First-principles data

reaction CH2C(C)CH2* → CH2C(C)CH* + H* on Al-terminated RuAl(100) precovered with 1.9 tmm per nm², 1.07 nm² cell, tmm: trimethylenemethane / harmonic transition-state theory on rev-vdW-DF2 (remark: this method missed its lab check on clean surfaces' barriers) / log10 kb (s⁻¹ per site, unit coverages) at 300 °C: 8.9
N_O defect in a-Ga-Zn-O (Ga/Zn = 5/1), mean over sites, EF = E_CBM, vs. ½N2 and ½O2 / HISS (remark: a learned potential made the glass; not checked against measurements, and a related check on crystals missed) / defect formation energy, q = +1: 6.91 eV / defect formation energy, q = -1: 2.86 eV
α-cristobalite SiO2(101) with 4.9 single silanols per nm², band of the umbrella of CH3 bonded to Si (3 modes per cell) at the reacting site before the step O-SiMe3* + AlCl3 → O-AlCl2* + SiMe3Cl (earlier: SiMe3(NMe2) binds at O-H and loses NMe2 as HNMe2), 1.6 nm² cell / r2SCAN+rVV10 (remark: not checked against measurements) / IR intensity per cell from the dynamic dipole normal to the surface: 20 km/mol
gas-phase ligand exchange Sc(N(CH3)2)3 + Zn(C2H5)2 → Sc(N(CH3)2)2(C2H5) + Zn(N(CH3)2)(C2H5) / ωB97X-D3(BJ) / d(Sc–C) of the new bond in the first product: 2.19 Å / Mayer bond order (MBO) of the newly formed Sc–C bond in the first product: 0.91 / q_Hirshfeld(Sc) in product 1: 0.61 e / r(Zn–N) for the bond formed in the second product: 1.82 Å / MBO of the newly formed Zn–N bond in product 2: 0.98 / Zn Hirshfeld charge (product 2): 0.50 e
2H-tungsten diselenide, Ti_W defect, M_tot = 1 μ_B at q = -1, M_tot = 0 μ_B at q = -2 / HISS (remark: an unsure charge correction) / mass-weighted lattice relaxation ΔQ between the -1 and -2 charge states: 1.45 amu^½ Å / peak atomic displacement for the -1/-2 charge-state pair: 0.06 Å
SiH3N(CH3)2* → SiH2N(CH3)2* + H* on Ni/Si-terminated NiSi(111) with 8.6 preadsorbed CO per nm², surface cell area 1.16 nm² / r2SCAN+rVV10//rev-vdW-DF2 (remark: the same calculation in rev-vdW-DF2 missed its lab check on clean surfaces' barriers; the barrier may be too high, as the path starts above the reactants' lowest state; the surface itself rearranges; the layer rearranges into a higher form than its reference, and a lower one may exist) / apparent activation barrier, referenced to the gas-phase reactant: 0.49 eV
pristine molybdenum (110) substrate, Cl atom (bonded to Ta, and to Mo of the surface; one of 2 alike) of intact adsorbed TaCl5, adsorbate coverage of 0.89 per nm² / RPBE ΔSCF on r2SCAN+rVV10 geometries (remark: not checked against measurements; at best metastable, as a reacted form is lower) / ΔEB(Cl 2p3/2) + Φ(adsorbate-free surface), relative to the average over 5 Cl bonded to Ta in gaseous TaCl5: -2.50 eV
amorphous In-Ga-Zn oxide (In:Ga:Zn = 2:3:1), O atom (bonded to 3 Ga and 1 Zn; to 1 In and 3 Ga without the defect; 2.65 Å from the defect) at interstitial H (charge -1; as H on metal; nearest metals Ga at 1.6 Å, In at 1.9 Å, Ga at 2.9 Å, In at 3.3 Å and Ga at 3.4 Å) / HSE06 on r2SCAN geometries (remark: such values missed their lab check; a learned potential made the glass; usually not the lowest form at this charge; includes a lasting rearrangement of the glass; the sign means little, as η is near 1) / C_Q (e²qQ/h) of ¹⁷O: -2.78 MHz